Formula, Space group, Functional, Remark, Elastic constant C44 [GPa], νH, Longitudinal sound speed in the polycrystalline material [km/s], "Speed of sound (shear waves, polycrystal) [km/s]", ΘD (elastic) [K]
hexagonal ZrMn₆GaPb₅, No. 187, SevenNet-0 (machine-learned potential), not the ground state, 23.09, 0.267, 3.295, 1.857, 231.3